According to r2SCAN, SbSc2Se (R-3m, #166) has a bulk modulus of 76 GPa.
According to r²SCAN+rVV10, C16H20CuMo6N6O22 (P-1) has an elastic constant (C45) of -7.7 GPa, an elastic constant (C46) of 9.0 GPa and an elastic constant (C56) of -4.5 GPa.